Calculated properties

MACE-MPA-0 (machine-learned potential) predicts that tetragonal Ti-Nb compound TiNb(110) surface in #141 (t_film = 9.1 Å) has a surface energy per unit area of 1.73 J m-2. PET-MAD-S 1.6 (machine-learned potential) gives chalcopyrite SnBeP₂ a stiffness matrix element C44 of 62.61 GPa, a Poisson's ratio from the Hill-averaged bulk and shear moduli of 0.230, a vL (polycrystal) of 5.930 km s⁻¹, a polycrystalline shear wave velocity of 3.514 km s⁻¹ and a ΘD (elastic) of 427.2 K. rev-vdW-DF2 predicts that In4Sb3N in P-43m has a mean atomic volume of 30.4 A^3/atom. HSE06 hybrid DFT predicts that a Se_Br center in vacancy-ordered double perovskite PtK₂Br₆ in #225 (site fraction 1/24) has a total spin moment per cell of 3 μB and a maximum local spin moment of 0.964 μB.